r²SCAN predicts that monoclinic Ba4Sr2Ca5 (space group C2/m) has a smallest barium–barium separation d_min of 3.90 angstrom and a smallest strontium–strontium separation d_min of 3.90 angstrom.
HSE predicts that monoclinic Cs3Sm2BiTe6 (space group C2/m) (remark: 4f levels left out) has a computed Eg (with SOC) of 1.94 eV and a computed min. direct gap (incl. SOC) of 2.02 eV.
r²SCAN gives orthorhombic Y3Ni3Ir (space group Cmcm) an Ir-site Vzz of 16.3 ×10²¹ V/m², a ηQ(Ir) of 0.31, an unsigned quadrupole coupling constant (QCC) of Ir of 322 MHz and a position of the highest-frequency peak in the iridium NQR spectrum of 164 MHz.
r2SCAN with HSE06 band edges gives the Mg self-interstitial in orthorhombic MgTe2O5 (space group Pbcn) (remark: further charges may be stable) an E(2+/+) - E_VBM of 1.93 eV, an E_CBM - E(2+/+) of 1.43 eV, an E(+/0) - E_VBM of 1.96 eV and an E_CBM - E(+/0) of 1.41 eV.
r2SCAN+rVV10 with HSE06 band edges gives I4/mmm In(001) on I-43d Bi4Ge3O12(100) (remark: this method failed a lab check: a barrier's change between two metals on one substrate) a Schottky barrier height for electrons of 1.37 eV.
r²SCAN gives rhombohedral NiPd5 (space group R32) a ρ × λ (worst axis) of 11.1 ×10⁻¹⁶ Ω m² and a spin polarization P of the electric current of 34 %.
r2SCAN+rVV10 with HSE06 band edges predicts that the R-3 Ba2BiSbO6(0001)/Fm-3m Na2S(111) heterojunction (remark: this method missed its lab check) has a barrier height for electrons going from Na2S to Ba2BiSbO6 of -0.45 eV.
r2SCAN with HSE06 band edges predicts that a Cl-for-O substitution in orthorhombic rubidium hypophosphite (RbH2PO2) (space group Pnma) (remark: further charges may be stable) has an E_ZPL (hole capture, initial charge -1) of 3.60 eV, a Franck-Condon shift dFC for capture of a hole by a center of charge -1 of 1.39 eV, a ⟨ħω⟩ (h⁺ capture, initial q = -1) of 69 meV, a classical hole capture barrier (q = -1) of 0.87 eV, a peak photon energy emitted if hole capture by the -1 charge state is radiative of 2.21 eV and an emission linewidth at 300 K for hole capture by the -1 charge state of 0.78 eV.
r2SCAN+SOC gives tetragonal Ti2CrPt2CuAl2 (space group P-4m2) a magnetocrystalline anisotropy coefficient of 0.11 MJ/m³ and a magnetocrystalline anisotropy energy of 0.077 meV per magnetic atom.
r²SCAN gives tetragonal IrPdSn4 (space group P4/mmm) an Ir-site Vzz of 3.56 ×10²¹ V/m², a ηQ(Ir) of 0.00, an unsigned quadrupole coupling constant (QCC) of Ir of 70.2 MHz and a position of the highest-frequency peak in the iridium NQR spectrum of 35.1 MHz.
r2SCAN shifted to the HSE06 gap predicts that Li4GaIrO6 (space group C2) has a real refractive index (589 nm) of 1.07.
r²SCAN gives CaNiN (space group P4/mmm) an average QTAIM charge of Ca of 1.44 e, an average QTAIM charge of Ni of 0.06 e and an average QTAIM charge of N of -1.50 e.
r²SCAN predicts that orthorhombic Ti2Fe2Zn (space group Immm) has a magnetic ordering (Curie) temperature of 373 K.
r2SCAN with hybrid band edges gives amorphous Sc0.8Zn0.2O1.4 on GaN (remark: a learned potential made the glass; this method failed a lab check: barrier for electrons) a barrier height for electrons going from GaN to Sc0.8Zn0.2O1.4 of 1.586 eV.
HSE06+SOC gives holes in tetragonal PbPdF4 (space group I4/mcm) a S (300 K, doping 1e+21 cm⁻³) of 27 μV/K.
r²SCAN predicts that Mg3IrGa3 (space group C2/m) has an Ir-site Vzz of -17.7 ×10²¹ V/m², a ηQ(Ir) of 0.34, an unsigned quadrupole coupling constant (QCC) of Ir of 349 MHz and a position of the highest-frequency peak in the iridium NQR spectrum of 178 MHz.